Simulation summary

r²SCAN predicts that CoFe₂ScC (space group P4/mmm) has a density of states within about 0.2 eV of the Fermi level of 0.905 states/eV per atom, a spin polarisation near the Fermi level of -42.90 % and a largest spin moment on one atom of 2.382 μB.
rev-vdW-DF2 gives TaMo₂VSe₈ (space group P3m1) (-1.5% uniaxial strain along [11-20]) a volume of 20.6 Å³ per atom.
HSE06+D3(BJ) predicts that C18H12N6NiS4 (space group P-1) (at 3 GPa) has a calculated smallest direct gap of 2.050 eV.
HSE gives MoHfTi₂C₄ (space group C2/m) (+1.5% biaxial strain in the (001) plane, other dimensions held) a density of states within about 0.2 eV of the Fermi level of 0.272 states/eV per atom, an energy relative to the unstrained cell of 10.42 meV/atom and a mean in-plane stress, positive in tension of 10.10 GPa.
r²SCAN gives Al₄P₃Bi (space group I4̄2m) (on the lattice of Ga4P3Bi) a bulk modulus of 79 GPa.
r²SCAN predicts that Pd5Cu4 (space group I4/mmm) (-2% biaxial strain in the (100) plane) has a density of states within about 0.2 eV of the Fermi level of 0.692 states/eV per atom, an energy relative to the unstrained cell of 8.368 meV/atom and a mean in-plane stress, positive in tension of -4.871 GPa.
TASK gives Sc2LiAgS4 (space group Ima2) a calculated band gap of 1.55 eV.
WC gives CdTl₂SiS₄ (space group I4̄2m) a hole mass (harmonic mean over directions) of 0.777 m_e.
OFR2 predicts that Ni₃CoZr₂Ge₃ (space group Amm2) (+2% biaxial strain in the (001) plane) has a density of states within about 0.2 eV of the Fermi level of 0.727 states/eV per atom.
GGA-PBEsol gives CsLi2Cl3 (space group P-4m2) a lowest optical phonon at the zone centre (negative if imaginary) of 67.37 cm⁻¹, a mean electronic relative permittivity of 2.741, a long-wavelength refractive index (mean over directions) of 1.656 and a birefringence (extraordinary less ordinary index) of -0.007.
optB88-vdW predicts that GaPdIrFe (space group F4̄3m) (remark: doubtful: it includes the strain energy of another functional's geometry) has an energy of formation of -0.23 eV per atom.
GGA-PBEsol gives Sr4Hg5La (space group P4/mmm) (remark: without LO-TO splitting) a top optical phonon of 118 cm⁻¹.